Simulation summary

wurtzite gallium(III) nitride, beryllium-fluorine pair (Be_Ga–F_i), most stable geometry for each charge state by r2SCAN meta-GGA (remark: not checked against measurements) -> (0/-) thermodynamic transition level above the valence band edge 0.93 eV, dε(0/-1)/dP, referenced to the VBM 7 meV/GPa, pressure coefficient of the depth of the (0/-1) charge transition level below the conduction band edge 29 meV/GPa
carbon [#227], silicon-hydrogen pair (Si_C–H_i), total spin moment of 1 μB in the 0 charge state and 0 μB in the -1 charge state, with a metastable structure in the 0 charge state by DD-r²SCAN (remark: the pair isn't bound at some charges) -> (0/-) thermodynamic transition level above the valence band edge 3.45 eV, (0/-) thermodynamic transition level below the conduction band edge 2.14 eV
boron nitride [#216], carbon replacing nitrogen, μ_tot(q = +1) = 0 μB, μ_tot(q = 0) = 1 μB by HSE06 hybrid DFT -> (+/0) thermodynamic transition level above the valence band edge 0.31 eV, (+/0) thermodynamic transition level below the conduction band edge 5.48 eV
cubic zinc(II) sulfide, interstitial hydrogen, μ_tot(q = +1) = 0 μB, μ_tot(q = 0) = 1 μB by HISS (remark: one charge is never the lowest (negative U); this method missed its lab check) -> (+/0) thermodynamic transition level above the valence band edge 3.09 eV, (+/0) thermodynamic transition level below the conduction band edge 0.83 eV
rhombohedral LaAlO3 [R-3c], N on O's site, net spin 0 μB at charge +3 and 1 μB at charge +2, in a metastable form at charge +2 by HSE06 hybrid DFT (remark: it has rearranged away from the named sites; one charge is never the lowest (negative U)) -> (3+/2+) thermodynamic transition level above the valence band edge 4.40 eV, (3+/2+) thermodynamic transition level below the conduction band edge 1.07 eV
baddeleyite (zirconium oxide), nickel replacing zirconium, μ_tot(q = -2) = 2 μB, μ_tot(q = -3) = 1 μB by r2SCAN meta-GGA (remark: one charge would lose its carrier to a band; this method missed its lab check) -> (2-/3-) thermodynamic transition level above the valence band edge 4.25 eV, (2-/3-) thermodynamic transition level below the conduction band edge -0.10 eV
A-type lanthanum(III) oxide, germanium replacing lanthanum, total spin moment of 1 μB in the 0 charge state and 0 μB in the -1 charge state, with a metastable structure in the 0 charge state by HISS (remark: one charge is never the lowest (negative U); this method missed its lab check) -> (0/-) thermodynamic transition level above the valence band edge 2.97 eV, (0/-) thermodynamic transition level below the conduction band edge 2.92 eV
monoclinic hafnium dioxide, nitrogen-vacancy pair (N_O–V_O), O sites with 4 Hf ligands, mean bond length 2.20 Å, and 3 Hf ligands, mean bond length 2.08 Å, net spin moment 1 μB when the charge is 0 and 0 μB when it is -1, metastable geometry at charge -1 by HISS (remark: this method missed its lab check) -> (0/-) thermodynamic transition level above the valence band edge 5.18 eV, (0/-) thermodynamic transition level below the conduction band edge 1.40 eV